Calculated properties

According to transition-state theory on r²SCAN+rVV10, the reaction [C4H7O]* + MoF6 → F* + [C4H7O]MoF5* at a full inhibitor layer of butanal (bound by butanal → C4H7O* + ½ H2; 5.6 per nm²) on clean TiN (100) facet (lateral cell area 1.78 nm², under 10 Pa of gas) (remark: not checked against measurements; from a constrained structure, not a true saddle; the adsorbed precursor is ionized, so this holds only at about one per cell; the top may be a constrained point on the way into the layer; with estimated vibrations) has a log10 of the forward prefactor in s⁻¹ at 400 °C, with the adsorbed state as the initial state of 12.2 and a log10 of the rate constant from the adsorbed state in s⁻¹ at 400 °C of 3.6.
At the r²SCAN+rVV10 level, a C atom (bonded to 3 C and Ru; one of 2 alike) of intact adsorbed Ru(EtCp)2 on uncovered (110) face of molybdenum (areal coverage of 0.89 per square nanometer) (remark: partly dissociated, with a bond stretched by over 18%) shows a d_min(C–C) of 1.43 angstrom, a longest C–C bond of 1.50 angstrom, a d(C–Ru) of 2.25 angstrom and a z − z(top heavy atom of the adsorbate-free surface) of 3.1 angstrom.
According to RPBE + transition-state theory with a kT/h prefactor, a Si dangling bond (backed by two Si and one Ge, a model of the Pb1 centre) near the interface of SiO2 on pseudomorphic Si0.5Ge0.5(001) with the in-plane lattice constant of Si (1.0 Å into the Si0.5Ge0.5 from interface 1, total charge 0, reaction: Si-H → bare Si + H in a nearby bond) (remark: one path at one site in one model; the same calculation in HSE06 missed its lab check) has a log10(k_f/s⁻¹) with zero-point energy correction at 125 °C of -16.5, a log10(k_f/s⁻¹) with zero-point energy correction at 400 °C of -4.3, a decadic logarithm of the ZPVE-corrected rate constant of the reverse reaction in s⁻¹ at 125 °C of 6.5 and a decadic logarithm of the ZPVE-corrected rate constant of the reverse reaction in s⁻¹ at 400 °C of 9.4.
According to DFT-r2SCAN, an O atom (bonded to 1 In, 1 Ga and 1 Zn; 3.25 Å from the defect) at interstitial H (charge -1; as a hydroxyl; nearest metals Zn at 2.4 Å, Zn at 2.4 Å, Ga at 3.1 Å, In at 3.4 Å and Ga at 3.4 Å) in amorphous In-Ga-Zn-O (In:Ga:Zn = 1:1:4) (remark: such values missed their lab check; a learned potential made the glass; metals trap two of the electrons, and in HSE06 such forms are almost never as stable as charge +1) has a C_Q(¹⁷O) of 4.60 MHz and an electric-field-gradient (EFG) asymmetry η of 0.86.
At the PBEsol + Landauer transport level, Mg on the Al site at the Σ3 (112)[1-10] symmetric tilt grain boundary of CsCl-type RuAl (2.29 at/nm² of solute) (remark: the same calculation in r2SCAN missed its lab check on pure metals' clean boundaries; may not be converged) shows a solute-induced increase in specific grain boundary resistance of 0.045 fΩ m², a specific resistance of 0.667 fΩ m², an average probability of electron reflection of 47.7 % and a specific Landauer conductance (per unit area) of 0.7157 ×10¹⁵ S/m².
According to PBE0-D3(BJ)//ωB97X-D3(BJ), gas-phase ScBr3 fragmenting into ScBr2 and atomic bromine (remark: not checked against measurements) has a bond dissociation energy (BDE) at 0 K of 4.47 eV.
According to HSE06 on r²SCAN geometries, a Zn atom (bonded to 4 O at 1.87 to 2.19 Å) in amorphous In-Ga-Zn-O (In:Ga:Zn = 4:1:1) (quenched, defect-free, sample ID 1) (remark: such values missed their lab check; a learned potential made the glass) has a ⁶⁷Zn quadrupole coupling C_Q (eQV_zz/h) of 29.4 MHz.
At the PBEsol on HSE06 geometries level, an O vacancy (charge 0; 2.5 Å into the amorphous SiO2 from the interface; nearest its centre are Si at 1.3 Å, Si at 1.5 Å and O at 2.1 Å) in a stack of SiO2/Si(110) stack (remark: atoms' shifts narrowly missed their lab check; one small model of the interface) shows a defect-induced initial-state Si 2p core-level shift for one atom 3.5 Å from the defect center of 0.05 eV, a defect-induced initial-state O 1s core-level shift for one atom 3.6 Å from the defect center of -0.04 eV, a defect-induced initial-state Si 2p core-level shift for one atom 3.7 Å from the defect center of 0.08 eV and a defect-induced initial-state Si 2p core-level shift for one atom 4.0 Å from the defect center of 0.02 eV.
According to transition-state theory on r²SCAN-D4//PBE0-D3(BJ) with Lindemann falloff, the gas-phase reaction CH3OH → HCHO + H2 (remark: the same calculation in ωB97M-V missed its lab check on main-group rates) has a log₁₀ of the unimolecular rate constant k_uni (s⁻¹) at 300 °C in 100 Pa of N2 of -19.3.
According to r²SCAN+rVV10 + harmonic transition-state theory on rescaled r²SCAN geometries and vibrations, migration of the hydrogen interstitial in nickel monosilicide in Pnma (tunneling neglected, along the fastest direction [010]) (remark: not checked against measurements) has a log10 of the diffusion coefficient in m²/s at 100 °C of -10.6, a log10 of the diffusion coefficient in m²/s at 400 °C of -8.5, a log10 of the diffusion coefficient in m²/s at 800 °C of -7.6, an activation energy for diffusion from the Arrhenius slope at 400 °C of 0.34 eV and a log10 D_0 (D_0 in m²/s, T = 400 °C) of -6.0.
According to transition-state theory on RPBE//r²SCAN+rVV10, the reaction SiH3CH3(g) → SiH2CH3* + H* (dissociative adsorption) at the two atoms of one dimer (bare Ge and bare Ge) on clean Ge(001)-2×1 (2.56 nm² cell) (remark: r2SCAN+rVV10 missed its lab check on barriers) has a log10(rate/s⁻¹) per free site from the gas at 1 Torr, 300 °C of -5.1, a log10(rate/s⁻¹) per free site from the gas at 1 Torr, 400 °C of -4.0 and a log10(rate/s⁻¹) per free site from the gas at 1 Torr, 500 °C of -3.2.
According to rev-vdW-DF2, the band of the umbrella of SiH3 bonded to Ge (one mode per cell) at the reacting site before the step SiH3* → SiH* + H2(g) (at two bonded surface atoms (Ge-SiH3 and Ge-H)) on Si(110) slab with H atoms on the remaining surface sites (1.3 nm² surface cell) (remark: not checked against measurements) has a per-cell infrared absorption intensity for light polarized normal to the surface of 110 km/mol.
At the DFT-r2SCAN level, In_Zr in monoclinic zirconium dioxide (net spin moment: 1 μB for charge 0, 0 μB for charge -1) (remark: the same atoms are lower as another defect; depends on the cell's size; from an extrapolated curve; such values missed their lab check) shows a relaxation energy in charge state 0, from the equilibrium geometry of charge state -1 of 0.30 eV and an electron–phonon coupling strength (Huang–Rhys factor) in charge state 0, from the geometry of charge state -1 of 4.1.
According to PBE0-D3(BJ)/SMD//B3LYP-D4, Si-Cl cleavage in Si(SiH3)3-Cl by F⁻ (halogen-etched Si cluster model, aqueous) (3 added explicit waters, c(etchant) = 1 mol/L, along the associative path) (remark: this method missed its lab check; rough, as its top isn't a saddle) has an overall free-energy barrier ΔG‡ (25 °C, largest climb from the reactants or any earlier minimum) of 48.8 kJ mol⁻¹ and a log10 of the pseudo-first-order Eyring rate constant per bond in s⁻¹ at 25 °C and 1 mol/L etchant of 4.3.
At the LAK on r²SCAN geometries level, an O atom (bonded to 3 In and 1 Ga at 1.93 to 2.35 Å) in amorphous In-Ga-Zn-O (In:Ga:Zn = 2:2:1) (quenched, defect-free, sample ID 8) (remark: such values missed their lab check; a learned potential made the glass) shows a C_Q(¹⁷O) of 2.57 MHz.
According to DFT-HSE06, wurtzite GaN with 25% Zn and 25% Hf on the cation sublattice (zero stress, one Ga24Zn12Hf12N48 special quasirandom structure (SQS)) (remark: not checked against measurements) has a static dielectric constant in the c-plane, strain-clamped of 10.86 and an ε_∥(0) for E ∥ c at fixed strain of 16.08.
At the LAK on r²SCAN geometries level, a Zn atom (bonded to 4 O at 1.93 to 2.01 Å) in amorphous In-Ga-Zn-O (In:Ga:Zn = 10:1:1) (quenched, defect-free, sample ID 4) (remark: such values missed their lab check; a learned potential made the glass) shows a ⁶⁷Zn quadrupole coupling C_Q (eQV_zz/h) of 26.2 MHz.
At the r²SCAN+rVV10//rev-vdW-DF2 level, an acetylacetonate (acac) adlayer on Co/Si-terminated CoSi2(110) (1.62 nm² cell, acac: acetylacetonate) (remark: not checked against measurements; the surface itself rearranges) shows a Ē_f per adsorbate (θ = 4.9 nm⁻², zero of energy: CH4(g), H2O(g), H2(g)) of 5.66 eV.
At the B2GP-PLYP-D3(BJ)//ωB97X-D3(BJ) level, the gas-phase dissociation InMe2(NC4H8) → InMe2 + NC4H8 (ligand: pyrrolidino) (remark: not checked against measurements) shows a bond dissociation energy (BDE) at 0 K of 2.70 eV.
At the CCSD(T)//ωB97X-D3(BJ) level, gaseous PbH (name: lead monohydride) (remark: not checked against measurements) shows an ionization energy without geometry relaxation of 7.25 eV, an adiabatic ionization energy (AIE) of 7.25 eV, a vertical electron affinity of 0.86 eV, an adiabatic electron affinity (AEA) of 0.88 eV and a vertical detachment energy of the anion of 0.87 eV.
According to DFT-PBEsol, randomly located aluminum vacancy defects (V_Al) in scandium trialuminide in Pm-3m (12.0 defects per 100 lattice sites, i.e. 16% of the Al sublattice) has a D_calc of 2.82 g cm⁻³ and a (V − V_perfect)/V_perfect at equal number of lattice sites (uncertainty ≥ 0.5 pp) of -2.0 %.
At the RPBE//rev-vdW-DF2 level, the reaction 2/3 AlH3(N(CH3)3)(g) + 1/2 [NiCl2]2(g) → Ni(s) + 2/3 AlCl3(g) + 2/3 N(CH3)3(g) + H2(g) (remark: this method missed its lab check, putting depositions too far uphill) shows an electronic contribution to the reaction energy of -2.69 eV, a Δ_rG at 200 °C, p_i = 1 bar for every gas of -3.25 eV, a Δ_rG at 300 °C, p_i = 1 bar for every gas of -3.36 eV and a Δ_rG at 400 °C, p_i = 1 bar for every gas of -3.47 eV.
According to r²SCAN (VASP), interstitial Cu at the antiphase boundary on (110) in GaSb in F-43m (charge +1) (remark: not checked against measurements) has a minimum segregation energy over the fault sites (E_seg < 0 when bound) of -0.067 eV.
At the rev-vdW-DF2 level, H loss from HN(CH3)2* to give N(CH3)2* and H* on the Si-terminated (10-11) facet of hexagonal-phase MoSi2 (remark: this method missed its lab check) shows a forward activation barrier from the adsorbed reactant of 0.91 eV and a TS energy vs. gas-phase reactant of -0.37 eV.
According to r²SCAN+rVV10, the reaction F* + BuSH → SBu* + HF (BuSH = butanethiol) on a-SiO2 surface covered with fluorine at 4.1 atoms/nm² (surface cell area 1.45 nm²) (remark: not checked against measurements; one patch of a glass that a learned potential made; the slab has a lower form) has an energy change of reaction from isolated reactants to adsorbed products of 0.32 eV, a ΔE_rxn (separated reactants → separated products) of 0.64 eV and a by-product desorption energy of 0.32 eV.
At the DFT-PBEsol level, Al-site Sn in the Σ5 (310)/[001] symmetric tilt GB of NiAl with the CsCl structure (1.29 at/nm² of solute) (remark: not checked against measurements) shows a ΔE_seg, most stable site, referenced to the like site in bulk NiAl (negative for binding) of -0.81 eV.
According to DFT-PBEsol, Zn-doped anatase TiO2 with 2 Zn substituting for Ti and 2 oxygen vacancies per 8 formula units (relaxed to zero stress, lowest-energy configuration sampled, SG P21, axes as in ideal anatase, a ≤ b) (remark: the same calculation in PBEsol on the r2SCAN+rVV10 structure missed its lab check; the anatase cell is probably only metastable; the anatase cell is partly reconstructed) has a high-frequency dielectric constant along a of 5.36, a relative permittivity at optical frequencies for E ∥ b of 5.18 and a high-frequency relative permittivity parallel to the c axis of 5.28.
At the RPBE//rev-vdW-DF2 level, CH_ad → C_ad + H_ad on Hf/N-terminated HfN(100) (remark: the program warned about an electronic state) shows a forward activation barrier from the adsorbed reactant of 1.25 eV.
According to ωB97X-D3(BJ), the gas-phase ligand exchange NbCl5 + SiH3N(CH3)2 → Nb(N(CH3)2)Cl4 + SiH3Cl has an entropy of reaction at 298 K and 1 bar of 1.0 J/(mol K) and a ΔZPE_rxn of -0.6 kJ mol⁻¹.
At the transition-state theory on optB88-vdW//r²SCAN+rVV10 level, the reaction C4H10N* + H2O → BuNH2 + OH* at a full inhibitor layer of butylamine (bound by BuNH2 → C4H10N* + ½ H2; 2.5 per nm²) on clean (0001) facet of Ru (lateral cell area 1.57 nm², under 10 Pa of gas) (remark: r2SCAN+rVV10 missed its lab check on layers' densities and losses; a higher saddle may lie on the way) shows a k_B T² d ln k/dT for the reaction from the adsorbed state at 250 °C of 0.83 eV, a log10 of the rate constant from the adsorbed state in s⁻¹ at 250 °C of 3.3, a log10 of the backward rate constant (s⁻¹) at 250 °C of 1.1 and a log10 of the reaction probability at 250 °C of -6.3.
According to ωB97M-V//r²SCAN+rVV10, the reaction N-H* + HfCp(NMe2)3 → N-Hf(C5H5)(NMe2)2* + HNMe2 (HfCp(NMe2)3 = (cyclopentadienyl)tris(dimethylamido)hafnium) at a full inhibitor layer of trichloro(propyl)silane (bound by Si(nPr)Cl3 + H* → SiC3H7Cl2* + HCl; 2.6 per nm²) on NH2/NH-terminated amorphous Si3N4 (4.3 NH2/nm², 4.3 NH/nm²) (surface cell area 1.16 nm²) (remark: not checked against measurements; from a constrained structure, not a true saddle; its edge-sharing tetrahedra may be unusually reactive; one patch of a glass that a learned potential made; the slab has a lower form) has an apparent activation energy relative to the separated reactants of 2.29 eV, an energy barrier with respect to the adsorbed state of 3.23 eV and a ΔE_TS = E_TS(with inhibitor) − E_TS(without inhibitor), best site on each surface of 2.83 eV.
At the RPBE//rev-vdW-DF2 level, the loss of one H atom from adsorbed HCOOH to the Rh(111) surface, leaving HCOO* and H*, at a CO precoverage of 6.0 per nm² (supercell area of 1.01 nm²) (remark: not checked against measurements) shows a reaction energy at infinite separation of the adsorbed species of -0.12 eV.